Calculated properties

r²SCAN, for the best-conducting or the mean polarisation predicts that CaHgIn₆ (Fm3̄m) has an energy of the lowest plasmon for the best-conducting or the mean polarisation of 11.25 eV.